Q: What does r2SCAN+rVV10 give for the non-polar Pbcn phase of HfO2 with 6.25% of the cations replaced by Y and 1.56% of the O sites vacant for charge compensation (in-plane cell vectors of the polar phase's (001) plane scaled by -3% biaxial strain, own orientation of lowest energy, one special quasi-random Hf30Y2O63 cell)?
A: The mean net Bader charge of Y is 2.25 e, the mean net Bader charge of Hf is 2.72 e and the mean net Bader charge of O is -1.37 e.